Computed values

Calculations on Au at the Σ19 (116) symmetric tilt grain boundary about [1-10] in bcc Mo (most stable solute configuration, Γ = 1/0.61 atoms/nm²) with r2SCAN meta-GGA yield a smallest Au-Mo spacing around the Au solute of 2.74 angstrom, an Au solute charge from Bader analysis of -0.97 e and a Voronoi cell volume of the Au solute of 19.6 Å^3.